* wurtzite CdS, space group P6₃mc (No. 186), doped with Cl at 2.78% of the S sites (5.5×10^20 cm^-3), periodic array of neutral dopants, at the undoped r2SCAN+rVV10 lattice, no spin-orbit coupling: TASK on r2SCAN geometries (remark: the same calculation in HSE06 missed its lab check) electron optical mass parallel to c for the rigid-band host at equal carrier concentration 0.366 mₑ, optical effective mass perpendicular to the c axis (undoped host, rigid bands, same electron concentration) 0.413 mₑ
* an O vacancy with added H near the interface of orthorhombic HfO2(100) on amorphous SiO2, 0.3 Å into the orthorhombic HfO2 from interface 1: TASK (remark: one site in one model; the passivant doesn't stay bonded at the defect; its depth differs with its charge; the same calculation in HSE06 missed its lab check) CTL (+3/+1) relative to the o-HfO2 VBM 2.84 eV
* CH2CHCCH/Ir(100): rev-vdW-DF2 (remark: this method missed its lab check) ΔE_ads (negative for stable adsorption) -4.53 eV, energy of formation from CH4(g) and H2(g) 2.37 eV
* hydroxylated monoclinic-HfO2(-111) carrying 2.3 terminal and 2.3 bridging OH/nm², recoil ejection of O from the surface, kick along the outward normal to the O atom, which has 3 O-Hf bonds to the surface and lies 1.75 Å below the highest atom, 1.31 nm² cell at 0 K: RPBE on r2SCAN geometries (remark: not checked against measurements) unrelaxed removal energy of neutral O (all atoms fixed) 8.99 eV
* gas-phase dissociative electron attachment e⁻ + Ru(vtms)(CO)3 → Ru(vtms)(CO)2⁻ + CO, vtms: vinyltrimethylsilane: r2SCAN-D4//ωB97X-D3(BJ) (remark: not checked against measurements) reaction threshold energy from thermochemistry at 0 K -0.01 eV
* the reaction Ni(dmap)2* + O* → Ni(CH3N(CH3)CH2C(CH3)O)(dmap)* + OH* on Ni(111), dmap: 1-dimethylamino-2-propoxide: harmonic transition-state theory on r2SCAN+rVV10//rev-vdW-DF2 (remark: the same calculation in rev-vdW-DF2 missed its lab check on barriers) common logarithm of the rate constant of the back reaction in s⁻¹ per site, at 300 °C and unit coverages 1.0
* rock salt AlN with In on 16.7% of the cation sites and Gd on 16.7% of the cation sites, stress-free, one quasi-random Al32In8Gd8N48 cell: r2SCAN (remark: the same calculation in r2SCAN+rVV10 missed its lab check) ΔE vs. wurtzite (B4) 451.1 meV per formula unit
* melt-quenched amorphous InGaZnO4 (quench rate 270 K/ps), O atom (of a hydroxyl; neighbours Ga at 1.93 Å (which has 4 O), In at 2.35 Å (6 O); H at 0.975 Å; 0.97 Å from the defect) at interstitial H (charge +1; as a hydroxyl; nearest metals Ga at 2.4 Å, In at 2.6 Å, In at 2.8 Å, Zn at 2.9 Å and Ga at 3.1 Å), 1 eV broadening, energy scale calibrated to ZnO's measured peak: r2SCAN with half a core hole (remark: not checked against measurements; a learned potential made the glass) O K-edge absorption cross section at the 1st of 2 peaks 1.33 Mb, O K-edge XAS peak cross-section (peak 2 of 2) 0.40 Mb